Sm3Cu3Sb4 (No. 220), at 600 K; DFT-r2SCAN; phonon frequency below which 50% of the heat is carried for a grain size of 100 nm: 49 cm-1; phonon frequency below which 90% of the heat is carried for a grain size of 100 nm: 123 cm-1